First-principles data

## Sr₂GaSbP (#11)
r²SCAN+rVV10 results
average QTAIM charge of Sr: 1.41 e
average QTAIM charge of Ga: -0.09 e
average QTAIM charge of Sb: -1.12 e
average QTAIM charge of P: -1.61 e

## Cu₄Ge (#74)
r2SCAN meta-GGA results
average QTAIM charge of Cu: 0.02 e
average QTAIM charge of Ge: -0.09 e

## La₂ScCu (#99)
r2SCAN meta-GGA results
average QTAIM charge of La: 0.28 e
average QTAIM charge of Sc: 1.05 e
average QTAIM charge of Cu: -1.62 e

## LaTiSi (#129)
r2SCAN meta-GGA results
average QTAIM charge of La: 1.11 e
average QTAIM charge of Ti: 0.98 e
average QTAIM charge of Si: -2.10 e

## YFeIn4 (Cmcm)
r2SCAN meta-GGA results
average QTAIM charge of Y: 1.59 e
average QTAIM charge of Fe: -0.38 e
average QTAIM charge of In: -0.30 e

## Y8PdS3 (P63mc)
r²SCAN+rVV10 results
average QTAIM charge of Y: 1.07 e
average QTAIM charge of Pd: -2.88 e
average QTAIM charge of S: -1.83 e

## Pt₂AgAu (#12)
r2SCAN meta-GGA results
average QTAIM charge of Pt: -0.13 e
average QTAIM charge of Ag: 0.31 e
average QTAIM charge of Au: -0.04 e

## Eu(BF₄)₂ (#12)
r2SCAN meta-GGA results
average QTAIM charge of Eu: 1.80 e
average QTAIM charge of B: 2.52 e
average QTAIM charge of F: -0.86 e

## Ti₄Mn₃Ga (#123)
r2SCAN meta-GGA results
average QTAIM charge of Ti: 1.13 e
average QTAIM charge of Mn: -1.15 e
average QTAIM charge of Ga: -1.08 e

## Cs₂KSn₂Cl₇ (#139)
r²SCAN+rVV10 results
average QTAIM charge of Cs: 0.88 e
average QTAIM charge of K: 0.92 e
average QTAIM charge of Sn: 1.33 e
average QTAIM charge of Cl: -0.76 e

## vlodavetsite (Ca₂Al(SO₄)₂ClF₂·4H₂O)
r2SCAN meta-GGA results
average QTAIM charge of Ca: 1.68 e
average QTAIM charge of Al: 2.63 e
average QTAIM charge of H: 0.66 e
average QTAIM charge of S: 4.09 e
average QTAIM charge of Cl: -0.79 e
average QTAIM charge of O: -1.41 e

## MoCoIr₂ (#40)
r2SCAN meta-GGA results
average QTAIM charge of Mo: 1.06 e
average QTAIM charge of Co: 0.18 e
average QTAIM charge of Ir: -0.62 e